First-principles data

When monoclinic ordered Hf0.5Ti0.5WO4 (Cm, #8) is calculated with vdW-DF3-opt2 (remark: doubtful: it includes the strain energy of another functional's geometry), the E_mix (ref. HfWO4 and TiWO4, both C2/m) is 10.69 meV/atom.